DFT results

NbC (Fm-3m), [111] tensile deformation with full transverse and shear relaxation | r2SCAN (remark: not checked against measurements; approximate; only a few wavevectors were tested) | Cauchy stress at the first lattice instability (soft-phonon type): 45.9 GPa | tensile engineering strain at first instability: 11.2 %
CdS (F-43m), in tension along [100], other stresses relaxed | r2SCAN (remark: not checked against measurements; approximate; only a few wavevectors were tested) | critical true stress σ_c (elastic instability occurs first): 11.2 GPa | tensile engineering strain at first instability: 22.6 %